First-principles data

formula & symmetry & case & method & enthalpy with the Cm phase taken as zero [meV/atom] \\
\hline
ScTa₅ & P6̄2m & at 1 GPa & PET-OMAD-S (machine-learned potential) & 37.03 \\